| formula | symmetry | method | real part of the dielectric function at 633 nm | optical dielectric constant (imaginary part, 633 nm) |
|---|---|---|---|---|
| orthorhombic Sc$_{6}$Pd$_{5}$Zn | Cmmm | r²SCAN | -4.7 | 6.2 |
| rhombohedral Rh$_{2}$IrPd | R-3m | r²SCAN | -32 | 32 |
| ZrTaS4 | C2/m | r2SCAN+rVV10 | 9.2 | 7.5 |
| RhTi3Te6 | R-3 | r²SCAN | 3.4 | 14 |
| orthorhombic Zr$_{3}$Ir$_{2}$Si$_{3}$ | Cmcm | r²SCAN | 8.0 | 18 |
| monoclinic Zr$_{2}$ZnSi$_{2}$ | C2/m | r²SCAN | 5.1 | 20 |
| orthorhombic LaYGa$_{3}$ | Cmcm | r²SCAN | 0.01 | 16 |
| YNiRhGa2 | I-4m2 | r²SCAN | -5.4 | 16 |
| orthorhombic BaAu$_{10}$Bi | Pmmm | r²SCAN | -6.5 | 16 |
| Bi<sub>2</sub>SrZn | Pnma, No. 62 | r2SCAN+rVV10 | 9.9 | 12 |
| Mg3Pd2Cu | Cmmm | r²SCAN | -11 | 5.3 |
| orthorhombic Hf$_{2}$CuZn$_{3}$ | Fmmm | r²SCAN | -5.2 | 17 |
| rhombohedral Sc$_{2}$AuAl$_{3}$ | R-3m | r²SCAN | -4.5 | 18 |
| orthorhombic CaLaPdZn | Amm2 | r²SCAN | -6.0 | 12 |
| orthorhombic Nb$_{12}$Zn$_{3}$Sn | Pmmm | r²SCAN | -6.3 | 28 |
| cubic PdAgAuIn | F-43m | r²SCAN | -9.6 | 2.0 |
| tetragonal Pt$_{15}$Zn$_{4}$Sn | P4/mmm | r²SCAN | -5.2 | 32 |
| Sc3ZnC2 | P63/mmc | r²SCAN | -0.59 | 17 |
| tetragonal Ca$_{2}$CuAu$_{4}$Si$_{3}$ | P-4m2 | r²SCAN | -5.4 | 14 |
| hexagonal Sc$_{3}$IrPd$_{2}$Sn$_{3}$ | P-62m | r²SCAN | 15 | 27 |
| monoclinic LaPt$_{2}$GeSb | P2$_{1}$/m | r²SCAN | 2.3 | 14 |
| Ca3Zn9Ge2 | Immm | r²SCAN | -11 | 23 |
| orthorhombic Sr$_{2}$Cu$_{3}$ | Cmcm | r²SCAN | -5.7 | 11 |
| rhombohedral La$_{2}$Ni$_{6}$B | R-3m | r²SCAN | 9.3 | 25 |
| orthorhombic triiron silicide | Immm | r²SCAN | -2.5 | 20 |
| orthorhombic La$_{2}$RhSi | Amm2 | r²SCAN | 1.6 | 21 |
| orthorhombic LaYGaSi | Amm2 | r²SCAN | 7.7 | 18 |
| monoclinic Sr$_{2}$Pt$_{2}$In$_{3}$Sn | Cm | r²SCAN | -0.38 | 15 |
| triclinic AgIn$_{6}$Sn | P-1 | r²SCAN | -27 | 17 |
| Ba2AuZn6Ga | C2/m | r²SCAN | -6.5 | 22 |
| tetragonal Y$_{5}$Ag | P4/mmm | r²SCAN | -0.79 | 14 |
| monoclinic Mg$_{3}$Pd$_{7}$ | C2/m | r²SCAN | -6.6 | 21 |